DFT-r2SCAN gives SrNi5Sb3 in Cmcm a principal component of the electric field gradient at the strontium site of 0.28 ×10²¹ V/m², an EFG asymmetry parameter η at the Sr site of 0.49, a magnitude of e²qQ/h at the Sr site of 2.08 MHz and a highest pure quadrupole resonance frequency of strontium of 0.340 MHz.
DFT-r2SCAN gives InPt4Dy in F-43m, cubic a principal component of the electric field gradient at the dysprosium site of 0.00 ×10²¹ V/m² and a principal component of the electric field gradient at the indium site of 0.00 ×10²¹ V/m².
r2SCAN+rVV10 predicts that Bi2Au2EuCa in P3m1, trigonal has a principal component of the electric field gradient at the calcium site of 0.64 ×10²¹ V/m², an EFG asymmetry parameter η at the Ca site of 0.00, a magnitude of e²qQ/h at the Ca site of 0.630 MHz, a highest pure quadrupole resonance frequency of calcium of 0.135 MHz, a principal component of the electric field gradient at the europium site of 3.23 ×10²¹ V/m² and an EFG asymmetry parameter η at the Eu site of 0.00.
DFT-r2SCAN gives CuMgSi in P4/nmm, tetragonal a principal component of the electric field gradient at the magnesium site of -0.86 ×10²¹ V/m², an EFG asymmetry parameter η at the Mg site of 0.00, a magnitude of e²qQ/h at the Mg site of 4.15 MHz, a highest pure quadrupole resonance frequency of magnesium of 1.24 MHz, a principal component of the electric field gradient at the copper site of 0.32 ×10²¹ V/m² and an EFG asymmetry parameter η at the Cu site of 0.00.
DFT-r2SCAN gives GaCo2BiS6 in P2_1/m, monoclinic a principal component of the electric field gradient at the bismuth site of 36.3 ×10²¹ V/m², an EFG asymmetry parameter η at the Bi site of 1, a magnitude of e²qQ/h at the Bi site of 371 MHz, a highest pure quadrupole resonance frequency of bismuth of 56.5 MHz, a principal component of the electric field gradient at the gallium site of -5.56 ×10²¹ V/m² and an EFG asymmetry parameter η at the Ga site of 0.64.
DFT-r2SCAN gives Pd4Ba3Ge2 in C2/m, monoclinic a principal component of the electric field gradient at the germanium site of 3.06 ×10²¹ V/m², an EFG asymmetry parameter η at the Ge site of 0.24, a magnitude of e²qQ/h at the Ge site of 14.5 MHz and a highest pure quadrupole resonance frequency of germanium of 2.40 MHz.
DFT-r2SCAN gives Sc2ZnIn in P4/mmm a principal component of the electric field gradient at the scandium site of 0.07 ×10²¹ V/m², an EFG asymmetry parameter η at the Sc site of 0.97, a magnitude of e²qQ/h at the Sc site of 0.377 MHz, a highest pure quadrupole resonance frequency of scandium of 0.073 MHz, a principal component of the electric field gradient at the zinc site of -1.03 ×10²¹ V/m² and an EFG asymmetry parameter η at the Zn site of 0.00.
DFT-r2SCAN predicts that Zr3Fe7Co2 in R-3m has a principal component of the electric field gradient at the cobalt site of -7.50 ×10²¹ V/m², an EFG asymmetry parameter η at the Co site of 0.00, a magnitude of e²qQ/h at the Co site of 76.2 MHz and a highest pure quadrupole resonance frequency of cobalt of 16.3 MHz.
DFT-r2SCAN predicts that Zn16CuLa2 in R3m, rhombohedral has a principal component of the electric field gradient at the copper site of -1.34 ×10²¹ V/m², an EFG asymmetry parameter η at the Cu site of 0.00, a magnitude of e²qQ/h at the Cu site of 7.13 MHz and a highest pure quadrupole resonance frequency of copper of 3.57 MHz.
DFT-r2SCAN predicts that VTl2Te3O12 in R-3m, rhombohedral has a principal component of the electric field gradient at the thallium site of -0.049 ×10²¹ V/m², an EFG asymmetry parameter η at the Tl site of 0.00, a principal component of the electric field gradient at the vanadium site of -9.81 ×10²¹ V/m², an EFG asymmetry parameter η at the V site of 0.00, a magnitude of e²qQ/h at the V site of 12.3 MHz and a highest pure quadrupole resonance frequency of vanadium of 2.64 MHz.
r2SCAN+rVV10 gives ZrS3 in P21/m a principal component of the electric field gradient at the zirconium site of 1.00 ×10²¹ V/m², an EFG asymmetry parameter η at the Zr site of 0.40, a magnitude of e²qQ/h at the Zr site of 4.26 MHz and a highest pure quadrupole resonance frequency of zirconium of 1.24 MHz.
DFT-r2SCAN gives YBaSi4 in Pbam, orthorhombic a principal component of the electric field gradient at the barium site of 2.67 ×10²¹ V/m², an EFG asymmetry parameter η at the Ba site of 0.15, a magnitude of e²qQ/h at the Ba site of 15.2 MHz, a highest pure quadrupole resonance frequency of barium of 7.65 MHz, a principal component of the electric field gradient at the yttrium site of 1.36 ×10²¹ V/m² and an EFG asymmetry parameter η at the Y site of 0.79.
DFT-r2SCAN gives TlKSiF6 in P312, trigonal a principal component of the electric field gradient at the potassium site of 3.48 ×10²¹ V/m², an EFG asymmetry parameter η at the K site of 0.00, a magnitude of e²qQ/h at the K site of 5.07 MHz, a highest pure quadrupole resonance frequency of potassium of 2.53 MHz, a principal component of the electric field gradient at the thallium site of 0.78 ×10²¹ V/m² and an EFG asymmetry parameter η at the Tl site of 0.00.
DFT-r2SCAN predicts that TiMnGa2 in P4/mmm has a principal component of the electric field gradient at the titanium site of 3.18 ×10²¹ V/m², an EFG asymmetry parameter η at the Ti site of 0.00, a magnitude of e²qQ/h at the Ti site of 19.0 MHz, a highest pure quadrupole resonance frequency of titanium of 4.06 MHz, a principal component of the electric field gradient at the manganese site of 4.14 ×10²¹ V/m² and an EFG asymmetry parameter η at the Mn site of 0.00.
DFT-r2SCAN gives AuNi2Ti in Pmmn, orthorhombic a principal component of the electric field gradient at the titanium site of 1.25 ×10²¹ V/m², an EFG asymmetry parameter η at the Ti site of 0.04, a magnitude of e²qQ/h at the Ti site of 7.46 MHz, a highest pure quadrupole resonance frequency of titanium of 1.60 MHz, a principal component of the electric field gradient at the nickel site of 1.36 ×10²¹ V/m² and an EFG asymmetry parameter η at the Ni site of 0.13.
r2SCAN+rVV10 predicts that Sr6AsN2I3 in C2/m, monoclinic has a principal component of the electric field gradient at the arsenic site of 3.47 ×10²¹ V/m², an EFG asymmetry parameter η at the As site of 0.06, a magnitude of e²qQ/h at the As site of 26.1 MHz, a highest pure quadrupole resonance frequency of arsenic of 13.1 MHz, a principal component of the electric field gradient at the nitrogen site of 0.99 ×10²¹ V/m² and an EFG asymmetry parameter η at the N site of 0.08.